Crystal & Space group & System & Method & Remark & Result \\
\hline
(100)-oriented lead(IV) oxide surface & C2/m & 7.8-Å-thick slab & HISS & doubtful: it includes the strain energy of another functional's geometry & surface energy 0.77 J/m2 \\
V2Fe2PtNi3 & I4mm & - & r2SCAN & - & volume 12.1 Å³/atom \\